First-principles data

compound; symmetry; method; K0 [GPa]
hR24-WB3; -; r²SCAN+rVV10; 304
O10 Sc2 Se2 Te1; P21/c; r²SCAN+rVV10; 45
P1 S4 Sb1; P-1; r²SCAN+rVV10; 16
S2 Sc3 Se1; Immm; r²SCAN+rVV10; 102
Mn4Si7; P-4c2; GGA-PBEsol; 209
SrCaMnO4; I4mm; r²SCAN; 148
Ge4 Ir1 La2 Pd3; P4mm; r²SCAN; 127
Ga1 Sc2 Te1; P63/mmc; LDA; 75
Fe5SiB2; I4/mcm; r²SCAN; 204
Ge1 Th2; I4/mcm; r²SCAN; 83
Bi2 Cd1 Sn1; I-42d; r²SCAN+rVV10; 36
IrBe; Pm-3m; r²SCAN; 271
Ag1 Mn6 O24 P7; P21/m; r²SCAN+U; 96
Y3AgN; Cmcm; r²SCAN; 82
C18 Hf36 Si17 Zn1; P-6m2; r²SCAN; 169
LiScSb; P4/nmm; r²SCAN+rVV10; 59